DFT results

Task: estimate the PW6B95-D3(BJ)//ωB97X-D3(BJ) result for the gas-phase reaction Hf(MeCp)2(CH3)2 + HOSiH2OSiH2OH → Hf(OSiH2OSiH2OH)(MeCp)(CH3)2 + MeCpH (second reactant: a molecular model of a pair of neighbouring silanols; surface modeled: silica; MeCpH: 1-methylcyclopentadiene) (remark: not checked against measurements; the new group bends back onto the metal, which a surface may not allow).
Answer: enthalpy of reaction at 298 K -14.8 kJ mol⁻¹